With r2SCAN+rVV10, we obtain for MnRb₂P₂S₆ (space group P2₁/c, #14) an average QTAIM atomic volume of Rb of 28.1 Å³, an average QTAIM atomic volume of Mn of 12.0 Å³, an average QTAIM atomic volume of P of 10.6 Å³ and an average QTAIM atomic volume of S of 31.4 Å³.
With r²SCAN, we obtain for AgPd₃Ca₂Sb₄ (space group P-4m2, #115) a nearest-neighbour Pd–Sb distance of 2.60 Å, a nearest-neighbour Ag–Sb distance of 2.75 Å and a nearest-neighbour Ca–Sb distance of 3.40 Å.